The Hf<sub>Al</sub>–V<sub>La</sub> center in rhombohedral perovskite lanthanum aluminium oxide (ground-state structure at each charge state q) was studied in HSEsol (remark: rough, as the host's stress is far from linear; not checked against measurements), where its relaxation volume at charge -2, Fermi level at the top of the valence band equals 13.7 Å³, its trace of the relaxation volume tensor for q = -2, E<sub>F</sub> at the CBM equals 17.3 Å³, its linear strain dependence of the formation energy under in-plane biaxial tension on (001), defect charge -2, Fermi level pinned at the valence band edge equals -234 meV/%, its strain derivative of the defect formation energy for uniaxial stress along [100] (tensile strain positive), charge state -2, E<sub>F</sub> at the VBM, minimum over defect orientations equals -95 meV/% and its max. dE_f/dε over orientations (uniaxial stress ∥ [100], tensile ε > 0, q = -2, E<sub>F</sub> = E<sub>VBM</sub>) equals -10 meV/%.
Within DD-r²SCAN, the Mg<sub>Al</sub>–Zr<sub>Al</sub> center in α-aluminum(III) oxide [R-3c] (ground-state structure at each charge state q) (remark: not checked against measurements) is found to have a relaxation volume at charge -1, Fermi level at the top of the valence band of 16.7 Å³ and a trace of the relaxation volume tensor for q = -1, E<sub>F</sub> at the CBM of 8.7 Å³.
The Ca<sub>In</sub>–V<sub>In</sub> center in indium monophosphide (most stable configuration on the diffusion path) was studied in DFT (PBEsol) (remark: the pair may not be bound; a rival form or path lies close; the same calculation in r2SCAN missed its lab check), where its relaxation volume at charge -4, Fermi level at the top of the valence band equals -16.6 Å³ and its trace of the relaxation volume tensor for q = -4, E<sub>F</sub> at the CBM equals -68.0 Å³.
Migration of the N interstitial in osmium [P6<sub>3</sub>/mmc] (at the top of the highest barrier on the 3D diffusion pathway, 3 Os neighboring N) was studied in r2SCAN meta-GGA (remark: rough, from a coarse k-mesh), where its V<sub>rel</sub> equals 10.3 Å³.
Within r2SCAN meta-GGA, the Zr<sub>Ta</sub>–V<sub>Ta</sub> center in theta-tantalum(III) nitride [P-6m2] (most stable configuration on the diffusion path) (remark: a rival form or path lies close; not checked against measurements) is found to have a V<sub>rel</sub> of -0.7 Å³.
The Cd<sub>Ga</sub>–Zn<sub>Ga</sub> center in gallium mononitride (ground-state structure at each charge state q) was studied in HSE06 hybrid DFT (remark: the pair may not be bound; not checked against measurements), where its relaxation volume at charge -2, Fermi level at the top of the valence band equals 11.2 Å³, its trace of the relaxation volume tensor for q = -2, E<sub>F</sub> at the CBM equals -1.0 Å³, its linear strain dependence of the formation energy under in-plane biaxial tension on (001), defect charge -2, Fermi level pinned at the valence band edge equals -174 meV/%, its strain derivative of the defect formation energy for uniaxial stress along [100] (tensile strain positive), charge state -2, E<sub>F</sub> at the VBM, minimum over defect orientations equals -60 meV/% and its max. dE_f/dε over orientations (uniaxial stress ∥ [100], tensile ε > 0, q = -2, E<sub>F</sub> = E<sub>VBM</sub>) equals -57 meV/%.
The V<sub>Cd</sub>–V<sub>Cd</sub> center in cadmium(II) telluride (ground-state structure at each charge state q) was studied in HSE06 hybrid DFT (remark: not checked against measurements), where its relaxation volume at charge -2, Fermi level at the top of the valence band equals -34.8 Å³, its trace of the relaxation volume tensor for q = -2, E<sub>F</sub> at the CBM equals -62.3 Å³, its min. slope of formation energy vs. (001) biaxial tensile strain across orientational variants of the defect, q = -2, E<sub>F</sub> = VBM equals 37 meV/%, its (dE_f/dε_∥)_max over orientations, (001) biaxial strain, tension positive, q = -2, E<sub>F</sub> = E<sub>VBM</sub> equals 108 meV/%, its strain derivative of the defect formation energy for uniaxial stress along [110] (tensile strain positive), charge state -2, E<sub>F</sub> at the VBM, minimum over defect orientations equals 15 meV/% and its max. dE_f/dε over orientations (uniaxial stress ∥ [110], tensile ε > 0, q = -2, E<sub>F</sub> = E<sub>VBM</sub>) equals 73 meV/%.
The Zr<sub>Al</sub>–Zr<sub>Al</sub> center in aluminium nitride (ground-state structure at each charge state q) was studied in r2SCAN meta-GGA (remark: not checked against measurements), where its relaxation volume at charge -1, Fermi level at the top of the valence band equals 19.3 Å³, its trace of the relaxation volume tensor for q = -1, E<sub>F</sub> at the CBM equals 12.5 Å³, its linear strain dependence of the formation energy under in-plane biaxial tension on (001), defect charge -1, Fermi level pinned at the valence band edge equals -687 meV/%, its strain derivative of the defect formation energy for uniaxial stress along [100] (tensile strain positive), charge state -1, E<sub>F</sub> at the VBM, minimum over defect orientations equals -276 meV/% and its max. dE_f/dε over orientations (uniaxial stress ∥ [100], tensile ε > 0, q = -1, E<sub>F</sub> = E<sub>VBM</sub>) equals -229 meV/%.